| formula | symmetry | case | method | remark | result |
|---|---|---|---|---|---|
| LaCoP | I41md | - | r2SCAN meta-GGA | doubtful: a missing or small moment may come from starting with too little spin, or none | lowest optical phonon at the zone centre (negative if imaginary) 80.93 cm⁻¹ |
| LaCO3F | P-62m | +1.2% shear strain between [0001] and [11-20] | DFT (PBEsol) | - | static dielectric constant 14.1 |